DFT results

Crystal; System; Theory; Remark; Result
B_Ni in NiSi(010) (Ni/Si-terminated, site depth 3.3 Å); crystal axes b, a, c in order of increasing length; r²SCAN+rVV10 on rescaled rev-vdW-DF2 geometries; "the same calculation in rev-vdW-DF2 missed its lab check on pure metals; metastable, as the impurity lies lower away from the site"; "E_f(B_Ni) vs. BH₃(g) − 3/2 H₂(g) and FM solid Ni 1.89 eV; energy change on moving the impurity to this site from an equivalent site 5.0 Å below the surface -0.10 eV"
single Sn dopant replacing a host atom 5.2 Å under the Mo(111) surface; -; RPBE on rescaled rev-vdW-DF2 geometries; the same calculation in rev-vdW-DF2 missed its lab check on pure metals; energy change on replacing one molybdenum atom with tin (source: solid α-tin, sink: solid molybdenum) 1.19 eV
I_Ta in TaSi₂(10-12) (Si-terminated, site depth 0.8 Å); I moves off-site on relaxation; r²SCAN+rVV10 on rescaled rev-vdW-DF2 geometries; "the same calculation in rev-vdW-DF2 missed its lab check on pure metals; a host atom moved far off its site"; substitutional formation energy E_f (μ_I from gaseous HI minus 1/2 H₂, μ_Ta from bulk solid Ta) 0.77 eV
As substituting for one Si atom at a depth of 4.5 Å in Si-terminated CoSi₂(111); -; RPBE on rescaled rev-vdW-DF2 geometries; "the same calculation in rev-vdW-DF2 missed its lab check on pure metals; the thin clean slab is slightly more stable with its upper planes slid"; "ΔE_sub (As from AsH₃(g) − 3/2 H₂(g), Si to Si(s)) 0.45 eV; energy change on moving the impurity to this site from an equivalent site 6.1 Å below the surface 0.01 eV"
As in place of one Nb atom 0.7 Å below the Si-terminated NbSi2(10-12) surface; As relaxes off the site; BEEF-vdW on rescaled rev-vdW-DF2 geometries; the same calculation in rev-vdW-DF2 missed its lab check on pure metals; ΔE_sub (As from AsH₃(g) − 3/2 H₂(g), Nb to Nb(s)) 0.79 eV
single C-for-Rh substitution in the uppermost atomic plane of Rh(110); C moves off-site on relaxation; BEEF-vdW on rescaled rev-vdW-DF2 geometries; the same calculation in rev-vdW-DF2 missed its lab check on pure metals; "substitution energy E_subst with CH₄ gas minus 2 H₂ as the C source and solid Rh as the Rh sink 1.89 eV; energy change on moving the impurity to this site from an equivalent site 5.2 Å below the surface -1.42 eV"
single Ni-for-Ru substitution in the uppermost atomic plane of Ru(0001); -; r²SCAN+rVV10 on rescaled rev-vdW-DF2 geometries; the same calculation in rev-vdW-DF2 missed its lab check on pure metals; "substitutional defect formation energy E_f (μ_Ni from ferromagnetic bulk Ni, μ_Ru from bulk Ru) 0.08 eV; energy change on moving the impurity to this site from an equivalent site 4.2 Å below the surface -0.33 eV"
Sn replacing one Ni atom at a depth of 4.4 Å in Ni-terminated δ-Ni₂Si(100); crystal axes b, a, c in order of increasing length; r²SCAN+rVV10 on rescaled rev-vdW-DF2 geometries; "the same calculation in rev-vdW-DF2 missed its lab check on pure metals; the clean slab may be magnetic"; substitution energy (Sn taken from solid α-Sn, Ni returned to ferromagnetic solid Ni) 3.29 eV